CrMn2Ga (Fm-3m), neutral Mn-on-Cr antisite defect, 32-atom cell
functional: DFT-PBEsol
remark: doubtful
mean outward relaxation of the nearest neighbours around the defect: 0.008 Å
largest host-atom relaxation distance: 0.014 Å

ZrIr5P (P4/mmm), neutral vacancy on the P sublattice, 28-atom cell
functional: DFT-r2SCAN
mean outward relaxation of the nearest neighbours around the defect: -0.061 Å
largest host-atom relaxation distance: 0.061 Å

LaHCl2 (R3m), neutral vacancy on the Cl sublattice (site 1 of 2), 28-atom cell
functional: r2SCAN+D3(BJ)
mean outward relaxation of the nearest neighbours around the defect: -0.028 Å
largest host-atom relaxation distance: 0.091 Å

NbCo2Te3 (P2_1/m), neutral vacancy on the Te sublattice (next to 3 Co and 2 Nb), 24-atom cell
functional: r2SCAN+rVV10
mean outward relaxation of the nearest neighbours around the defect: -0.038 Å
largest host-atom relaxation distance: 0.091 Å

Nb2MoAl3N6 (P3m1), neutral Nb-on-Al antisite defect (site 1 of 3), 48-atom cell
functional: DFT-r2SCAN
mean outward relaxation of the nearest neighbours around the defect: 0.095 Å
largest host-atom relaxation distance: 0.158 Å

Mg3AgIn (Pm-3m), neutral vacancy on the Ag sublattice, 30-atom cell
functional: DFT-r2SCAN
mean outward relaxation of the nearest neighbours around the defect: -0.015 Å
largest host-atom relaxation distance: 0.029 Å

Sr2Rh4Sn3Bi (P-4m2), neutral vacancy on the Sn sublattice (5-fold site), 30-atom cell
functional: DFT-r2SCAN
mean outward relaxation of the nearest neighbours around the defect: -0.192 Å
largest host-atom relaxation distance: 0.272 Å

Hf3FeCo2 (P-3m1), neutral Co-on-Hf antisite defect (next to 4 Co and 4 Fe), 36-atom cell
functional: DFT-r2SCAN
mean outward relaxation of the nearest neighbours around the defect: 0.031 Å
largest host-atom relaxation distance: 0.145 Å

Ca3AuIn3Ge2 (P31m), neutral In vacancy, 27-atom cell
functional: DFT-r2SCAN
mean outward relaxation of the nearest neighbours around the defect: -0.030 Å
largest host-atom relaxation distance: 0.171 Å

Ta2W2VC5 (I4/mmm), neutral vacancy on the W sublattice, 50-atom cell
functional: DFT-r2SCAN
mean outward relaxation of the nearest neighbours around the defect: 0.006 Å
largest host-atom relaxation distance: 0.213 Å

WMoSTe3 (P3m1), neutral W vacancy (next to 3 S and 3 Te), 48-atom cell
functional: r2SCAN+rVV10
mean outward relaxation of the nearest neighbours around the defect: 0.014 Å
largest host-atom relaxation distance: 0.402 Å

Y2Cu2Ga (C2/m), neutral vacancy on the Y sublattice, 35-atom cell
functional: DFT-r2SCAN
mean outward relaxation of the nearest neighbours around the defect: -0.055 Å
largest host-atom relaxation distance: 0.311 Å

Sc9ZrAl2 (P4/mmm), neutral Al-on-Sc antisite defect (site 1 of 4), 24-atom cell
functional: DFT-r2SCAN
mean outward relaxation of the nearest neighbours around the defect: -0.044 Å
largest host-atom relaxation distance: 0.067 Å

Sc4RuIr3 (I4/mmm), neutral Ru vacancy, 32-atom cell
functional: DFT-r2SCAN
mean outward relaxation of the nearest neighbours around the defect: 0.003 Å
largest host-atom relaxation distance: 0.029 Å

CsUZrTe5 (Pmma), neutral vacancy on the U sublattice, 32-atom cell
functional: DFT-PBEsol
mean outward relaxation of the nearest neighbours around the defect: 0.029 Å
largest host-atom relaxation distance: 0.152 Å

Y2Rh5P2 (P4/mmm), neutral vacancy on the Rh sublattice (14-fold site), 36-atom cell
functional: DFT-r2SCAN
mean outward relaxation of the nearest neighbours around the defect: 0.005 Å
largest host-atom relaxation distance: 0.028 Å

Ta5Ga2Si (Fmmm), neutral Si vacancy, 32-atom cell
functional: DFT-r2SCAN
mean outward relaxation of the nearest neighbours around the defect: 0.004 Å
largest host-atom relaxation distance: 0.100 Å

Y3Ru2Ni (P4/mmm), neutral Ru-on-Y antisite defect (8-fold site), 24-atom cell
functional: DFT-r2SCAN
mean outward relaxation of the nearest neighbours around the defect: -0.256 Å
largest host-atom relaxation distance: 0.348 Å

MgCd5S2Te4 (Cm), neutral vacancy on the Te sublattice (site 3 of 4), 24-atom cell
functional: DFT-HSE06
mean outward relaxation of the nearest neighbours around the defect: -0.086 Å
largest host-atom relaxation distance: 1.199 Å

ZrMoCN (P3), neutral vacancy on the Mo sublattice (6-fold site), 36-atom cell
functional: DFT-r2SCAN
mean outward relaxation of the nearest neighbours around the defect: -0.179 Å
largest host-atom relaxation distance: 0.645 Å

SrSnO3 (C2221), neutral Sr vacancy (5-fold site), 40-atom cell
functional: DFT-r2SCAN
mean outward relaxation of the nearest neighbours around the defect: 0.185 Å
largest host-atom relaxation distance: 0.544 Å

Ge6STe5 (Pm), neutral Te vacancy (site 4 of 5), 24-atom cell
functional: DFT-r2SCAN
mean outward relaxation of the nearest neighbours around the defect: -0.185 Å
largest host-atom relaxation distance: 1.130 Å

C3N (Cmmm), neutral C-on-N antisite defect, 32-atom cell
functional: r2SCAN+D3(BJ)
mean outward relaxation of the nearest neighbours around the defect: 0.128 Å
largest host-atom relaxation distance: 0.488 Å

Pd7In3 (C2/m), neutral vacancy on the Pd sublattice (site 1 of 4), 30-atom cell
functional: DFT-r2SCAN
mean outward relaxation of the nearest neighbours around the defect: -0.037 Å
largest host-atom relaxation distance: 0.206 Å

Rh7In3 (P-1), neutral vacancy on the Rh sublattice (site 4 of 4), 30-atom cell
functional: DFT-r2SCAN
mean outward relaxation of the nearest neighbours around the defect: -0.004 Å
largest host-atom relaxation distance: 0.181 Å

ZrV3C4 (R-3m), neutral V vacancy (site 1 of 2), 32-atom cell
functional: DFT-r2SCAN
mean outward relaxation of the nearest neighbours around the defect: 0.053 Å
largest host-atom relaxation distance: 0.077 Å

Y2Ni4Ga3Si (P-4m2), neutral vacancy on the Y sublattice, 30-atom cell
functional: DFT-r2SCAN
mean outward relaxation of the nearest neighbours around the defect: -0.022 Å
largest host-atom relaxation distance: 0.234 Å

MoFeRhNi (I-4m2), neutral Mo-on-Ni antisite defect, 36-atom cell
functional: DFT-r2SCAN
mean outward relaxation of the nearest neighbours around the defect: 0.039 Å
largest host-atom relaxation distance: 0.077 Å

Hf4Ta2Al3C3 (C2/c), neutral vacancy on the C sublattice (site 1 of 2), 24-atom cell
functional: DFT-r2SCAN
mean outward relaxation of the nearest neighbours around the defect: 0.054 Å
largest host-atom relaxation distance: 0.151 Å

In4Ga2PAs5 (Pm), neutral vacancy on the As sublattice (site 3 of 5), 24-atom cell
functional: DFT-r2SCAN
mean outward relaxation of the nearest neighbours around the defect: -0.162 Å
largest host-atom relaxation distance: 0.492 Å

CuGe (P6_3/mmc), neutral vacancy on the Ge sublattice, 32-atom cell
functional: DFT-r2SCAN
mean outward relaxation of the nearest neighbours around the defect: 0.069 Å
largest host-atom relaxation distance: 0.140 Å

Ag13In3 (Amm2), neutral Ag vacancy (site 5 of 7), 32-atom cell
functional: DFT-r2SCAN
mean outward relaxation of the nearest neighbours around the defect: -0.044 Å
largest host-atom relaxation distance: 0.156 Å